Calculated properties

Q: What does TASK on r²SCAN geometries give for cubic BN (F-43m) with C on 1.56% of the N sites (1.3×10²¹ cm⁻³) (periodic array of neutral dopants, at the undoped r2SCAN lattice, site symmetry 3m, no spin-orbit coupling) (remark: not checked against measurements; another form is close in energy, and other methods may prefer it)?
A: The shift on doping of the fourth-lowest level into which the valence band edge splits (minority spin) is 0.922 eV and the spectral weight of the fourth-lowest level into which the valence band edge splits (minority spin) is 12 %.